## orthorhombic Ca-Zn-Al compound Ca4ZnAl3 (Pmm2, #25)
r2SCAN meta-GGA results
Zn-site Vzz: 7.43 ×10²¹ V/m²
Zn-site field-gradient asymmetry parameter: 0.70
modulus of the zinc nuclear quadrupole coupling e²Qq/h: 21.9 MHz
Zn NQR frequency ν_NQR (highest line): 6.09 MHz

## tetragonal HfNi2B2 (hafnium nickel boride) (I4/mmm, #139)
r2SCAN meta-GGA results
Hf-site Vzz: -0.75 ×10²¹ V/m²
Hf-site field-gradient asymmetry parameter: 0.00
modulus of the hafnium nuclear quadrupole coupling e²Qq/h: 61.0 MHz
Hf NQR frequency ν_NQR (highest line): 13.1 MHz
Ni-site Vzz: 0.53 ×10²¹ V/m²
Ni-site field-gradient asymmetry parameter: 0.00

## monoclinic AcRe2O8Br (C2/m, #12)
r2SCAN meta-GGA results
Br-site Vzz: 11.7 ×10²¹ V/m²
Br-site field-gradient asymmetry parameter: 0.13
modulus of the bromine nuclear quadrupole coupling e²Qq/h: 87.0 MHz
Br NQR frequency ν_NQR (highest line): 43.6 MHz

## hexagonal Sc-Pt-Sn compound Sc6PtSn2 (P-62m, #189)
r2SCAN meta-GGA results
Sn-site Vzz: 13.0 ×10²¹ V/m²
Sn-site field-gradient asymmetry parameter: 0.00